Crystal  Symmetry  Functional  Result
CaFe2Si4O12  #5  r2SCAN+U and HSE06  largest longitudinal e 0.72 C/m²; largest longitudinal d 5.0 pC/N; largest shear d 9.4 pC/N; size of hydrostatic d 2.2 pC/N; largest longitudinal g 57.9 mV m/N; largest thickness coupling k2 3.1 %
CuZn3InS5  #1  r2SCAN meta-GGA  largest longitudinal e 0.24 C/m²; largest longitudinal d 2.7 pC/N; largest shear d 4.5 pC/N; size of hydrostatic d 0.7 pC/N; largest longitudinal g 31.6 mV m/N; largest thickness coupling k2 0.5 %
sodium nitrite (NaNO2)  #44  r2SCAN meta-GGA  largest longitudinal e 0.11 C/m²; largest longitudinal d 8.9 pC/N; largest shear d 21.9 pC/N; size of hydrostatic d 1.9 pC/N; largest longitudinal g 249 mV m/N; largest thickness coupling k2 1.1 %
Cd4Be3Si3O12Te  #218  r2SCAN meta-GGA  largest longitudinal e 0.23 C/m²; largest longitudinal d 2.2 pC/N; largest shear d 3.9 pC/N; size of hydrostatic d 0.0 pC/N; largest longitudinal g 31.3 mV m/N; largest thickness coupling k2 0.4 %
SrAs  #189  r2SCAN+rVV10 and r2SCAN  largest longitudinal e 0.06 C/m²; largest longitudinal d 1.3 pC/N; largest shear d 2.7 pC/N; size of hydrostatic d 0.0 pC/N; largest longitudinal g 16.0 mV m/N; largest thickness coupling k2 0.1 %
potassium hydrogen cyanamide (CHKN2)  #19  r2SCAN+rVV10 and r2SCAN  largest longitudinal e 0.12 C/m²; size of hydrostatic d 0.0 pC/N; largest thickness coupling k2 0.8 %; largest clamped film e31f 0.20 C/m²; largest harvesting figure 0.68 GPa
Ag3Ge5P6  #217  r2SCAN meta-GGA  largest longitudinal e 0.13 C/m²; largest longitudinal d 1.3 pC/N; largest shear d 2.2 pC/N; size of hydrostatic d 0.0 pC/N; largest longitudinal g 7.9 mV m/N; largest thickness coupling k2 0.1 %
Ag2MgSnSe4  #82  r2SCAN+rVV10 and r2SCAN  largest longitudinal e 0.33 C/m²; largest longitudinal d 10.0 pC/N; largest shear d 21.0 pC/N; size of hydrostatic d 0.0 pC/N; largest longitudinal g 109 mV m/N; largest thickness coupling k2 1.6 %
FeTa2S6  #8  r2SCAN+rVV10 and r2SCAN  largest longitudinal e 0.58 C/m²; largest longitudinal d 4.9 pC/N; largest shear d 9.8 pC/N; size of hydrostatic d 1.7 pC/N; largest longitudinal g 29.7 mV m/N; largest thickness coupling k2 1.1 %
ordered Cd0.5Zn0.5Te  #8  r2SCAN+rVV10 and r2SCAN  largest longitudinal e 0.06 C/m²; largest longitudinal d 1.5 pC/N; largest shear d 3.3 pC/N; size of hydrostatic d 0.8 pC/N; largest longitudinal g 17.1 mV m/N; largest thickness coupling k2 0.1 %
MgBeTe2  #115  r2SCAN+rVV10 and r2SCAN  largest longitudinal e 0.03 C/m²; largest longitudinal d 0.8 pC/N; largest shear d 2.9 pC/N; size of hydrostatic d 0.0 pC/N; largest longitudinal g 10.8 mV m/N; largest thickness coupling k2 0.0 %
LaMgON  #29  r2SCAN meta-GGA  largest longitudinal e 2.18 C/m²; largest longitudinal d 25.0 pC/N; largest shear d 31.6 pC/N; size of hydrostatic d 1.3 pC/N; largest longitudinal g 73.8 mV m/N; largest thickness coupling k2 9.4 %